Computed values

CrHf(BO3)2 in P-1 by PBE => ΔE$_{f}$ -2.47 eV atom⁻¹
BaAgTiRuO$_{6}$ in #25 by r2SCAN => atomic volume 12.1 Å³/atom
RbNa$_{2}$Mn$_{3}$P$_{3}$ in #129 by r2SCAN => magnetic moment per atom 0.00 μB per atom
KInSiS$_{4}$ in #82 by r2SCAN => atomic volume 29.0 Å³/atom
Li2MnSnSe4 in Pmn21 by r2SCAN => magnetic moment per atom 0.00 μB per atom
Na$_{2}$Mg$_{3}$C$_{6}$Cl$_{8}$ in #164 by r2SCAN+rVV10 => ΔE$_{f}$ -1.48 eV atom⁻¹
orthorhombic CdAg₂GeSeS₃ in Pmn2₁, No. 31 by r2SCAN => energy release (−ΔE) on reactive uptake of O$_{2}$ 4.50 eV per molecule, first-step gravimetric O$_{2}$ capacity 1.1 %
Cr$_{3}$Ga in #166 by r2SCAN+rVV10 => calculated density 7.16 g/cm3, cohesive energy of the solid 3.63 eV atom⁻¹
EuCuAs in #109 by r2SCAN => atomic volume 21.0 Å³/atom
Sr$_{2}$YRuO$_{6}$ in #14 by r2SCAN+rVV10 => calculated density 5.65 g/cm3, cohesive energy of the solid 5.99 eV atom⁻¹
UBO$_{4}$ in #141 by r2SCAN+U => atomic volume 10.7 Å³/atom
LiH$_{2}$PO$_{4}$·H$_{2}$O in #1 by r2SCAN+rVV10 => calculated density 2.10 g/cm3, formation energy with respect to competing phases 35 meV atom⁻¹, cohesive energy of the solid 4.31 eV atom⁻¹